Calculations on a Ti-on-Zr substitution paired with the O vacancy in m-zirconium dioxide (charge +1, spin 1/2, on the O site with 3 Zr at a mean 2.09 Å, about C1 symmetry, nucleus: Zr with 7 O at 2.07 to 2.31 Å, 3.34 Å from the atom with the most spin) with HSE06 (remark: hardly checked against measurements for such a metal; the isotropic part lacks core polarization) yield a Zr-91 spin-dipolar hyperfine constant A$_{dip}$ (A∥ = A$_{iso}$ + 2A_dip) of -0.45 MHz.